Simulation summary

intermetallic Nb₃Mo₅ (Im-3m, No. 229) was studied in PBEsol, where its density of states within about 0.4 eV of the Fermi level equals 0.551 states/eV per atom. Within r2SCAN, Mg_Mn in Cu3Au-type MnNi₃ (25% Mg) is found to have a density of states within about 0.4 eV of the Fermi level of 0.659 states/eV per atom, a spin polarisation near the Fermi level of -37.50 %, a net spin moment of the cell of 17.56 μB and a largest spin moment on one atom of 3.589 μB. Cl_Se (site 1 of 2) in yttrium zinc selenide (Y₄ZnSe₃) (I4/mmm, No. 139) (1 in 12) was studied in r2SCAN, where its density of states within about 0.4 eV of the Fermi level equals 0.411 states/eV per atom. intermetallic Sc₂Co₃Cu₂Au₂ (Fmm2, No. 42) was studied in r2SCAN, where its density of states within about 0.4 eV of the Fermi level equals 0.534 states/eV per atom, its spin polarisation near the Fermi level equals -24.90 % and its largest spin moment on one atom equals 1.662 μB. Np2Pt2In (P4/mbm) was studied in r2SCAN (remark: not the ground state), where its density of states within about 0.4 eV of the Fermi level equals 0.954 states/eV per atom, its spin polarisation near the Fermi level equals 43.29 % and its largest spin moment on one atom equals 3.515 μB. intermetallic Hf₂In₅ (P4/mbm, No. 127) was studied in WC, where its density of states within about 0.4 eV of the Fermi level equals 0.530 states/eV per atom. intermetallic Fe₅Co (P-3m1, No. 164) was studied in optB88-vdW, where its density of states within about 0.4 eV of the Fermi level equals 1.466 states/eV per atom. Within PBEsol, intermetallic Sc₄RhPd₂Au (R-3m, No. 166) is found to have a density of states within about 0.4 eV of the Fermi level of 0.662 states/eV per atom. Within r2SCAN, neutral Ti_Zr (site 2 of 2) in zirconium titanium chromium nitride (Zr₂Ti₂CrN₅) (R3m, No. 160) (40-atom cell) is found to have a density of states within about 0.4 eV of the Fermi level of 0.348 states/eV per atom, a spin polarisation near the Fermi level of -8.06 %, a net spin moment of the cell of 9.296 μB and a largest spin moment on one atom of 2.437 μB. Within optB88-vdW, neutral V_Cu (site 2 of 2) in copper aluminum sulfide (Cu₃AlS₄) (I-42m, No. 121) (40-atom cell) is found to have a density of states within about 0.4 eV of the Fermi level of 0.644 states/eV per atom. Within PBEsol, Ni_Rh in niobium rhodium arsenide (NbRhAs₂) (Pnma, No. 62) (1 in 8) is found to have a density of states within about 0.4 eV of the Fermi level of 0.438 states/eV per atom. Ge_As (8-fold site) in zirconium titanium arsenide (Zr₃Ti₄As₄) (Immm, No. 71) (8.33% Ge) was studied in r2SCAN+D3(BJ)-ATM+SOC, where its density of states within about 0.4 eV of the Fermi level equals 0.626 states/eV per atom. Neutral Pt_Al in intermetallic SrPtAl₂ (R-3m, No. 166) (32-atom cell) was studied in r2SCAN+rVV10, where its density of states within about 0.4 eV of the Fermi level equals 0.482 states/eV per atom. Neutral V_Ge in ordered Sn₀.₅Ge₀.₂₅Si₀.₂₅ (P-3m1, No. 164) (32-atom cell) was studied in HSE12s, where its density of states within about 0.4 eV of the Fermi level equals 0.240 states/eV per atom. Ta₂WSe₄Te₂ (P3m1, No. 156) was studied in v2-sregTM (remark: doubtful: the cell's symmetry or starting geometry may have kept it from a lower structure), where its density of states within about 0.4 eV of the Fermi level equals 0.574 states/eV per atom. Within r2SCAN+rVV10, niobium cobalt germanide (NbCoGe) (Pnma, No. 62) is found to have a density of states within about 0.4 eV of the Fermi level of 0.525 states/eV per atom. Within optPBE-vdW, neutral Hᵢ in barium gallium antimonide (Ba₆GaSb₂) (P31m, No. 157) (27-atom cell) is found to have a density of states within about 0.4 eV of the Fermi level of 0.832 states/eV per atom. Within HSE06, a neutral C interstitial in MgRh2Al (Fm-3m) (32-atom cell) is found to have a density of states within about 0.4 eV of the Fermi level of 0.206 states/eV per atom. A neutral Sb vacancy (site 2 of 2) in La5PSb4 (I4/mmm) (30-atom cell) was studied in PBEsol, where its density of states within about 0.4 eV of the Fermi level equals 0.330 states/eV per atom. Within HSEsol, neutral V_Al in intermetallic Sc₄PdZnAl₂ (R-3m, No. 166) (32-atom cell) is found to have a density of states within about 0.4 eV of the Fermi level of 0.466 states/eV per atom. Pt_Ru in intermetallic TaRuRh₂ (P4/mmm, No. 123) (1 in 8) was studied in HSE06, where its density of states within about 0.4 eV of the Fermi level equals 0.442 states/eV per atom. WMoRuIr (Pmmm) was studied in PBEsol, where its density of states within about 0.4 eV of the Fermi level equals 0.776 states/eV per atom. TaAl2 (Pnma) was studied in LDA, where its density of states within about 0.4 eV of the Fermi level equals 0.405 states/eV per atom. Within r2SCAN+SOC, lanthanum germanide (LaGe) (Pnma, No. 62) is found to have a density of states within about 0.4 eV of the Fermi level of 0.737 states/eV per atom. Within AM05, neutral V_S in La₃SeS₂ (P-3m1, No. 164) (24-atom cell) is found to have a density of states within about 0.4 eV of the Fermi level of 0.625 states/eV per atom. BaRhSbF (P4/nmm) was studied in r2SCAN, where its density of states within about 0.4 eV of the Fermi level equals 0.439 states/eV per atom. Within HSE03, In substituting for Zn in Zr5Zn (P4/mmm) (11.1% In) is found to have a density of states within about 0.4 eV of the Fermi level of 1.016 states/eV per atom. Neutral Vac_Cr (site 3 of 3) in intermetallic V₃Cr₅ (Cmmm, No. 65) (32-atom cell) was studied in N12, where its density of states within about 0.4 eV of the Fermi level equals 0.944 states/eV per atom. Within optB86b-vdW, Sn_In in intermetallic Pd₈In₂Bi (Cmmm, No. 65) (1 in 6) is found to have a density of states within about 0.4 eV of the Fermi level of 0.431 states/eV per atom. Cd_Sn in intermetallic Ti₄CoSn (P4/mcc, No. 124) (1 in 4) was studied in HSE06, where its density of states within about 0.4 eV of the Fermi level equals 0.833 states/eV per atom. Within r2SCAN, copper zirconium telluride (Cu₂ZrTe₃) (C2/m, No. 12) is found to have a density of states within about 0.4 eV of the Fermi level of 0.102 states/eV per atom. Within PBEsol, Ni_Co in intermetallic NbIrCo₂ (P4/mmm, No. 123) (1 in 16) is found to have a density of states within about 0.4 eV of the Fermi level of 0.879 states/eV per atom.